V3Ag (Cmmm), on the lattice of V3Zn | HSE | mean density of states in a window of roughly ±0.2 eV centred on E$_F$ 0.611 states/eV per atom | avg. Fermi velocity v$_F$ 4.838 10⁵ m/s
AlGa$_3$PAs$_3$ (#160), -2.4% biaxial strain in the (11-20) plane | r²SCAN | theoretical band gap E$_g$ 1.31 eV
Hg4CdSeTe4 (R3m) | N12 | volume 34.1 Å3/atom
PtSiS (#29), at 5 GPa | r2SCAN-L | theoretical min. direct gap 1.806 eV
Rh$_2$Ge (#189) | GGA-PBEsol | E$_f$ -0.38 eV/atom
AgLaRb$_2$I$_6$ (#164), on the lattice of Cs2LaAgI6 | r²SCAN | theoretical band gap E$_g$ 2.89 eV
AgCu4Sn (F-43m) | MVS | mean density of states in a window of roughly ±0.2 eV centred on E$_F$ 0.376 states/eV per atom
Hg$_2$Mn$_2$STe$_3$ (#160) | HSE | net magnetic moment μ 1.25 μB/atom
LuScZnIn (I4/mmm), -3% biaxial strain in the (110) plane | SG4 | mean density of states in a window of roughly ±0.2 eV centred on E$_F$ 0.705 states/eV per atom | strain energy E$_s$ 9.814 meV per atom | mean in-plane stress σ$_∥$ (positive = tensile) -2.401 GPa
CdZn2Te3 (P3m1) | PET-OMat-S+D3(BJ) (machine-learned potential) | κ$_l$,avg (300 K) 3.284 W/mK | phonon thermal conductivity κ$_{ph}$ in the plane normal to c at room temperature 3.630 W/mK | κ$_L$,c(300 K) 2.594 W/mK | average lattice thermal conductivity of the isotopically pure crystal at room temperature 3.340 W/mK
ZnPt$_3$ (#139) | HSE | mean density of states in a window of roughly ±0.2 eV centred on E$_F$ 0.812 states/eV per atom | avg. Fermi velocity v$_F$ 3.507 10⁵ m/s
AuNaRb$_3$ICl$_2$ (#6) | HSE | cell length a 8.234 angstrom | unit cell dimension b 4.716 angstrom | unit-cell parameter c 8.395 angstrom | ρ 3.647 g cm⁻³ | mean nearest-neighbour distance 3.226 angstrom | ∠(a, c) of the conventional cell 109.7 degrees